Calculated properties

Formula; Case; Theory; sum of atomic spin populations over the first reactant
transition state of the gas-phase oxygen transfer Ir(MeCp) + N2O → IrO(MeCp) + N2; via the spin-triplet route; ωB97X-D3(BJ); 1.07